compound	system	theory	remark	result
a-HfO2 with an OH site density of 6.7 sites/nm²	reaction O-[C6H11]* + Ru(EtCp)2 → O-Ru(EtCp)* + [C6H11]EtCp (Ru(EtCp)2 = bis(ethylcyclopentadienyl)ruthenium) at a full inhibitor layer of 3-hexyne (bound by hexyne + H* → C6H11*; 2.5 per nm²), 1.19 nm² periodic slab model	optB88-vdW//r2SCAN+rVV10	not checked against measurements; an unconfirmed saddle; one patch of a glass that a learned potential made	apparent activation energy relative to the separated reactants 2.56 eV; energy barrier with respect to the adsorbed state 3.54 eV
clean Ru(0001)	reaction [C4H7O2]* + HfCl4 → Cl* + [C4H7O2]HfCl3* at a full inhibitor layer of butanoic acid (bound by nPrCOOH → C4H7O2* + ½ H2; 6.3 per nm²), less one molecule per cell,, 1.57 nm² periodic slab model	optB88-vdW//r2SCAN+rVV10	not checked against measurements; from a constrained structure, not a true saddle; the top may be a constrained point on the way into the layer	apparent activation energy relative to the separated reactants 1.31 eV
porous OSG low-k dielectric (SiCOH) with Si:CH3 = 3:2 (represented by Si27C18O45H54)	reaction Si-O + HCl → Si-Cl + H-O of one molecule with one Si-O bond, for one 1.63 Å Si–O bond selected for low transition-state energy, attacked Si coordinated by 3 O and 1 C, leaving O by 2 Si, Si–O–Si angle 144°	PBE0-D3(BJ) on r2SCAN+rVV10 geometries	barely checked against measurements; the glass is a bond-switching model; probably about 0.2 eV too low, to judge by coupled cluster on molecules	ETS (vs. free gas + empty glass) 0.89 eV; energy barrier relative to the most stable pre-reaction complex at the bond 1.21 eV
bare TiN(100) surface	reaction Ru(tmm)(CO)3 → Ru(tmm)(CO)2* + CO* (Ru(tmm)(CO)3 = tricarbonyl(trimethylenemethane)ruthenium) at a full inhibitor layer of 1-hexyne (bound by BuCCH → C6H9* + ½ H2; 5.6 per nm²), 1.78 nm² periodic slab model	r2SCAN+rVV10	not checked against measurements; a higher saddle may lie on the way; a spectator ligand has slipped on or left its metal; an unconfirmed saddle; the inhibitors move aside, over an unknown barrier	apparent activation energy relative to the separated reactants 2.15 eV; ΔETS = ETS(with inhibitor) − ETS(without inhibitor), best site on each surface 2.92 eV
a-Al2O3 with an OH site density of 7.2 sites/nm²	reaction O-H* + MoOCl4 → O-MoOCl3* + HCl at a full inhibitor layer of (dimethylamino)trimethylsilane (bound by SiMe3(NMe2) + H* → SiC3H9* + C2H7N; 2.7 per nm²), 1.11 nm² periodic slab model	optB88-vdW//r2SCAN+rVV10	not checked against measurements; one patch of a glass that a learned potential made; the slab has a lower form	apparent activation energy relative to the separated reactants 0.42 eV; energy barrier with respect to the adsorbed state 1.34 eV; ΔETS = ETS(with inhibitor) − ETS(without inhibitor), best site on each surface 1.62 eV; ΔE, separated reactants → adsorbed products 0.25 eV; reaction energy to the fully separated products, referenced to the separated reactants 0.24 eV
a-Si3N4 with 4.3 NH2/nm² and 4.3 NH/nm²	reaction N-[C3H7Cl2Si]* + Ru(EtCp)2 → N-Ru(EtCp)* + [C3H7Cl2Si]EtCp (Ru(EtCp)2 = bis(ethylcyclopentadienyl)ruthenium) at a full inhibitor layer of trichloro(propyl)silane (bound by Si(nPr)Cl3 + H* → SiC3H7Cl2* + HCl; 2.6 per nm²), 1.16 nm² periodic slab model	r2SCAN+rVV10	not checked against measurements; from a constrained structure, not a true saddle; its edge-sharing tetrahedra may be unusually reactive; one patch of a glass that a learned potential made; the slab has a lower form	apparent activation energy relative to the separated reactants 5.44 eV; energy barrier with respect to the adsorbed state 6.29 eV
Cu2O(100) with 5.6 bridging OH per nm² (a model of copper's native oxide)	reaction Ru(tmm)(CO)3 → Ru(tmm)(CO)2* + CO (Ru(tmm)(CO)3 = tricarbonyl(trimethylenemethane)ruthenium) at a full inhibitor layer of bis(dimethylamino)dimethylsilane (bound by SiMe2(NMe2)2 + H* → SiC4H12N* + C2H7N; 1.4 per nm²), 1.43 nm² cell	HSE06-D3(BJ)//r2SCAN+rVV10	not checked against measurements	apparent activation energy relative to the separated reactants 1.33 eV; energy barrier with respect to the adsorbed state 2.04 eV; ΔETS = ETS(with inhibitor) − ETS(without inhibitor), best site on each surface 0.31 eV; ΔE, separated reactants → adsorbed products 1.08 eV; reaction energy to the fully separated products, referenced to the separated reactants 1.11 eV
clean W(110)	reaction [CH3S]* + HfCp(NMe2)3 → NMe2* + [CH3S]Hf(C5H5)(NMe2)2 (HfCp(NMe2)3 = (cyclopentadienyl)tris(dimethylamido)hafnium) at a full inhibitor layer of methanethiol (bound by MeSH → CH3S* + ½ H2; 8.1 per nm²), 1.48 nm² periodic slab model	optB88-vdW//r2SCAN+rVV10	not checked against measurements; from a constrained structure, not a true saddle	apparent activation energy relative to the separated reactants 4.75 eV; energy barrier with respect to the adsorbed state 5.66 eV
Si44O66 model of amorphous SiOₓ with x = 1.5	reaction Si-Si + HF → Si-F + H-Si of one molecule with one Si-Si bond, at one 2.37 Å bond picked for a low product, with the attacked Si bonded to 3 O and 1 Si, and the leaving Si to 2 O and 2 Si at angles of 99°, 109° and 117° to the bond	r2SCAN+rVV10	barely checked against measurements; the glass is a bond-switching model; other bonds change too; probably about 0.2 eV too low, to judge by coupled cluster on molecules	ETS (vs. free gas + empty glass) 1.38 eV; energy barrier relative to the most stable pre-reaction complex at the bond 1.72 eV
a-TiO2 with an OH site density of 4.1 sites/nm²	reaction Ru(PhEt)(Et-chd) → Ru(PhEt)* + Et-chd (Ru(PhEt)(Et-chd) = (1-ethyl-1,4-cyclohexadiene)(ethylbenzene)ruthenium), 1.46 nm² periodic slab model	HSE06-D3(BJ)//r2SCAN+rVV10	r2SCAN+rVV10 missed its lab check on barriers; a higher saddle may lie on the way; a lower path may exist; its electronic state is in doubt; may be too low, as electrons probably enter the slab's coarsely sampled conduction band; one patch of a glass that a learned potential made	apparent activation energy relative to the separated reactants -0.12 eV
amorphous MoO3 with 4.1 OH per nm² (a model of molybdenum's native oxide)	reaction MoCl5 → MoCl4* + Cl* at a full inhibitor layer of 3-hexyne (bound by hexyne + H* → C6H11*; 2.7 per nm²), less one molecule per cell,, 1.46 nm² cell	HSE06-D3(BJ)//r2SCAN+rVV10	not checked against measurements; its electronic state is in doubt; one patch of a glass that a learned potential made; the top may be a constrained point on the way into the layer	apparent activation energy relative to the separated reactants -0.28 eV; energy barrier with respect to the adsorbed state 0.26 eV; ΔETS = ETS(with inhibitor) − ETS(without inhibitor), best site on each surface 0.15 eV
a-SiO2 with an OH site density of 4.1 sites/nm²	reaction O-[C5H13O2Si]* + HfI4 → O-HfI3* + [C5H13O2Si]I at a full inhibitor layer of trimethoxy(propyl)silane (bound by Si(nPr)(OMe)3 + H* → SiC5H13O2* + CH4O; 2.8 per nm²), 1.45 nm² periodic slab model	HSE06-D3(BJ)//r2SCAN+rVV10	not checked against measurements; a higher saddle may lie on the way; an unconfirmed saddle; one patch of a glass that a learned potential made; the slab has a lower form	apparent activation energy relative to the separated reactants 2.17 eV; energy barrier with respect to the adsorbed state 2.85 eV
hydroxylated monoclinic ZrO2(-111) with 4.5 bridging OH nm⁻²	reaction O-H* + MoO2Cl2 → O-MoO2Cl* + HCl at a full inhibitor layer of bis(dimethylamino)dimethylsilane (bound by SiMe2(NMe2)2 + H* → SiC4H12N* + C2H7N; 2.3 per nm²), less one molecule per cell,, 1.33 nm² periodic slab model	HSE06-D3(BJ)//r2SCAN+rVV10	not checked against measurements; from a constrained structure, not a true saddle; the true top may be higher	apparent activation energy relative to the separated reactants -2.48 eV; energy barrier with respect to the adsorbed state 0.52 eV; ΔETS = ETS(with inhibitor) − ETS(without inhibitor), best site on each surface -0.15 eV
Si(100)-(2×1), with one Cl on each dimer atom	reaction Cl* + SiHCl3 → H* + SiCl4, 1.18 nm² cell	ωB97M-V//r2SCAN+rVV10 with a CCSD(T) cluster correction	r2SCAN+rVV10 missed its lab check on barriers	apparent activation energy relative to the separated reactants 1.83 eV
clean Mo(110)	reaction MoOCl4 → MoOCl4* (between the inhibitors) at a full inhibitor layer of butanethiol (bound by BuSH → C4H9S* + ½ H2; 5.9 per nm²), 1.54 nm² periodic slab model	r2SCAN+rVV10	not checked against measurements; the inhibitors move aside, over an unknown barrier; the top may be a constrained point on the way into the layer	apparent activation energy relative to the separated reactants 0.16 eV
Si4O5N2 glass	reaction Si-O + H2O → Si-OH + H-O of one molecule with one Si-O bond, one representative site, d(Si–O) = 1.62 Å, ∠Si–O–Si = 128°, attacked Si bound to 4 O, leaving O to 2 Si	rev-vdW-DF2 on r2SCAN+rVV10 geometries	barely checked against measurements; a learned potential made the glass; probably about 0.2 eV too low, to judge by coupled cluster on molecules; the highest of 2 saddles	ETS (vs. free gas + empty glass) 1.66 eV; energy barrier relative to the most stable pre-reaction complex at the bond 2.03 eV
a-WO3 surface (4.1 OH nm⁻²) representing the native oxide of tungsten	reaction O-H* + MoO2Cl2 → O-MoO2Cl* + HCl at a full inhibitor layer of ethanol (bound by EtOH + OH* → C2H5O* + H2O; 3.4 per nm²), less one molecule per cell,, 1.46 nm² periodic slab model	ωB97M-V//r2SCAN+rVV10	not checked against measurements; from a constrained structure, not a true saddle; one patch of a glass that a learned potential made	apparent activation energy relative to the separated reactants 0.20 eV; energy barrier with respect to the adsorbed state 1.01 eV; ΔETS = ETS(with inhibitor) − ETS(without inhibitor), best site on each surface 0.40 eV
GeS2 glass	reaction Ge-S + HF → Ge-F + H-S of one molecule with one Ge-S bond, one representative site, d(Ge–S) = 2.27 Å, ∠Ge–S–Ge = 82°, attacked Ge bound to 4 S, leaving S to 2 Ge	rev-vdW-DF2 on r2SCAN+rVV10 geometries	barely checked against measurements; a learned potential made the glass; probably about 0.2 eV too low, to judge by coupled cluster on molecules	ETS (vs. free gas + empty glass) 0.84 eV; energy barrier relative to the most stable pre-reaction complex at the bond 1.06 eV
clean Cu(111)	reaction HfCp(NMe2)3 → C11H22HfN3* + H* (by C-H scission; HfCp(NMe2)3 = (cyclopentadienyl)tris(dimethylamido)hafnium) at a full inhibitor layer of 1,2,4-triazole (bound by triazole → C2H2N3* + ½ H2; 5.4 per nm²), 1.48 nm² periodic slab model	rev-vdW-DF2//r2SCAN+rVV10	not checked against measurements; an unconfirmed saddle; the inhibitors move aside, over an unknown barrier	apparent activation energy relative to the separated reactants 0.22 eV; energy barrier with respect to the adsorbed state 1.41 eV; ΔETS = ETS(with inhibitor) − ETS(without inhibitor), best site on each surface 0.56 eV
borophosphosilicate glass with three B and two P to 14 Si (modelled as Si28B6P4O75)	reaction P=O + HF → P(F)-OH of one molecule with one P=O bond, at one 1.45 Å bond picked as typical, with the attacked P bonded to O at 1.45, O at 1.54, O at 1.57 and O at 1.60 Å, and the double bond's O to 1 P	r2SCAN on r2SCAN+rVV10 geometries	barely checked against measurements; the glass is a bond-switching model; other bonds change too; probably about 0.2 eV too low, to judge by coupled cluster on molecules; the highest of 2 saddles	ETS (vs. free gas + empty glass) 0.43 eV; energy barrier relative to the most stable pre-reaction complex at the bond 0.57 eV